DFT results

clean low-quartz SiO₂(0001) terminated by siloxane bridges, band of the symmetric C-H stretch of CH3 bonded to Si (3 modes per cell) at the reacting site after the step SiMe3(NMe2) → SiMe3* + NMe2*, 1.4 nm² cell / GGA-PBEsol (remark: such values missed their lab check in r2SCAN+rVV10; the product may have lower forms) / harmonic band position averaged over modes with intensities as weights 2953 1/cm